amorphous-phase Al3O3N, reaction Al-N + H2 → Al-H + H-N of one molecule with one Al-N bond, at one 1.93 Å bond picked for a low product, with the attacked Al bonded to 2 O and 2 N, and the leaving N to 4 Al at angles of 100°, 107° and 107° to the bond, with the molecule beside it, before it reacts
functional: r²SCAN+rVV10
remark: a learned potential made the glass; other bonds change too
q_Bader(attacked Al): 2.44 e
net Bader charge on the departing N: -2.36 e
Bader charge on the attacking H atom of the molecule: 0.12 e
Bader charge on the transferred H atom: -0.20 e

amorphous-phase AlN, reaction Al-N + H2S → Al-SH + H-N of one molecule with one Al-N bond, at one 1.84 Å bond picked for a low transition state, with the attacked Al bonded to 4 N, and the leaving N to 4 Al at angles of 87°, 119° and 125° to the bond, with the molecule beside it, before it reacts
functional: r²SCAN+rVV10
remark: a learned potential made the glass; other bonds change too
q_Bader(attacked Al): 2.41 e
net Bader charge on the departing N: -2.38 e
atoms-in-molecules (AIM) net charge of the molecule's sulfur: -0.27 e
Bader charge on the transferred H atom: -0.02 e